amorphous HfO2 with a surface fluorine density of 6.7 nm⁻², surface Hf atom (bonded to 7 O, and to F of the adsorbate; 3.7 Å below the adsorbate-free surface's top heavy atom) beside intact adsorbed ClF3, θ = 0.84 nm⁻² by r2SCAN ΔSCF on r2SCAN+rVV10 geometries (remark: its lab check passed, but had no case like this; one small patch, and a learned potential made the glass; the surface is metastable, as it has a lower form; partly dissociated, with a bond stretched by over 18%; its calibration, in a metal, may not carry over; at best metastable, as a reacted form is lower; less sure for a transition metal in a compound) → BE(Hf 4f7/2) relative to E_vac of the surface prior to adsorption (single-line experimental calibration) 22.50 eV